crystal & space group & method & result \\
\hline
calcium vanadium nitride Ca2VN3 & Cmc21 & r2SCAN meta-GGA & m_e*[001] 1.3 mₑ; m_e* along a 2.9 mₑ; electron effective mass along b 4.2 mₑ \\
Sc2Ti2O5Se2 & I4/mmm & r2SCAN meta-GGA & electron eff. mass (ab plane) 0.65 mₑ \\
C3H10BaNO9P3 & P-1 & r2SCAN+rVV10 & effective mass of electrons at an angle of 12° to the crystallographic b axis 1.8 mₑ; electron effective mass m_e* at 25° to [10−1] 3.8 mₑ; electron effective mass m_e* at 20° to [101] 4.1 mₑ \\
magnesium cobalt oxide Mg3Co2O7 & Cmc21 & r2SCAN+U & electron effective mass along b 0.78 mₑ; m_e*[001] 0.93 mₑ \\
zinc molybdenum nitride ZnMoN2 & P63/mmc & r2SCAN meta-GGA & electron eff. mass (ab plane) 0.62 mₑ; m_e*[001] 0.45 mₑ \\
rubidium lutetium cobalt oxide RbLuCoO3 & Cmcm & r2SCAN+U & m_e*[001] 2.0 mₑ; m_e* along a 2.8 mₑ \\
K2TlGaO4 & I-4 & r2SCAN meta-GGA & electron eff. mass (ab plane) 0.48 mₑ; m_e*[001] 0.42 mₑ \\
ordered Cs1.5K0.5Po & P-4m2 & r2SCAN+rVV10 & electron eff. mass (ab plane) 0.30 mₑ; m_e*[001] 0.31 mₑ \\
cesium lanthanum actinium oxide Cs2LaAcO4 & P2/m & r2SCAN meta-GGA & effective mass of electrons at an angle of 15° to the crystallographic a axis 0.44 mₑ; electron effective mass along b 0.61 mₑ; electron mass 15° off the ab-plane normal 0.73 mₑ \\
rubidium gallium antimonide Rb2GaSb2 & Pnma & r2SCAN+rVV10 & m_e* along a 0.43 mₑ; electron effective mass along b 1.3 mₑ; m_e*[001] 2.0 mₑ \\
potassium iron arsenide KFeAs & P4/nmm & r2SCAN+rVV10 & electron eff. mass (ab plane) 0.69 mₑ; m_e*[001] 5.8 mₑ \\
sodium bismuth molybdenum fluoride Na2BiMoF8 & P2/m & r2SCAN+U & effective mass of electrons at an angle of 9° to the crystallographic a axis 0.66 mₑ; electron mass 9° off the ab-plane normal 0.99 mₑ; electron effective mass along b 1.1 mₑ \\
C6H4O2NI & P21 & r2SCAN+rVV10 & electron effective mass along b 1.6 mₑ; m_e* along a 4.6 mₑ \\
rubidium potassium osmium oxide Rb2KOsO4 & I4/mmm & r2SCAN meta-GGA & electron eff. mass (ab plane) 10 mₑ; m_e*[001] 19 mₑ \\
C10H4I2O3 & P-1 & r2SCAN+rVV10 & electron effective mass m_e* at 17° to [10−1] 1.2 mₑ; effective mass of electrons at an angle of 10° to the crystallographic a axis 4.1 mₑ \\
CsSrAsBr6 & P312 & r2SCAN+rVV10 & electron eff. mass (ab plane) 2.3 mₑ; m_e*[001] 1.3 mₑ \\